First-principles data

[DFT (r2SCAN)] Ti3AgAl4 [P2/m, No. 10]: lattice constant a = 4.927 Å, b = 2.833 Å, cell length c = 9.440 Å
[DFT (r2SCAN)] FeSi-type RuSi [P213], V substituting for Ru, 1 in 16: lattice constant a = 4.706 Å, ⟨dNN⟩ (dopant site, 13-fold coordination) = 2.690 Å, ΔV/V (per-atom volumes) = 0.057 %